First-principles data

formula & system & theory & CN_eff(Al) & mean bond length at Al sites [Å] & CN_eff(Sc) & mean bond length at Sc sites [Å] & CN_eff(N) & mean bond length at N sites [Å] \\
\hline
cubic NaCl-structured Al$_{0.83}$Sc$_{0.17}$N with anion-site O (12.5% of anion sites) compensated by cation-site vacancies (4.17% of cation sites) & zero external stress, random alloy modelled by one Al$_{38}$Sc$_{8}$N$_{42}$O$_{6}$ SQS & r2SCAN+rVV10 & 5.8 & 2.029 & 5.9 & 2.134 & 5.7 & 2.045 \\